Simulation summary

Within DFT-PBEsol, GeSiO4 (P21) (+1.6% uniaxial strain along [001], other dimensions held) (remark: doubtful) is found to have a hole mass (harmonic mean over directions) of 2.774 m_e. AgBiHgS3 (Cc) was studied in DFT-r2SCAN, where its hole mass (harmonic mean over directions) equals 0.808 m_e. Within RPBE, PbSi2N4 (I-42d) (remark: doubtful) is found to have a hole mass (harmonic mean over directions) of 2.258 m_e. Within optB88-vdW, As2BGa (P-4m2) is found to have a hole mass (harmonic mean over directions) of 0.132 m_e.